DFT results

According to DFT (r2SCAN), MgGa2SnAs4 (space group No. 121) (remark: doubtful) has a phonon thermal conductivity perpendicular to the c-axis at 300 K of 16.17 W/(m K).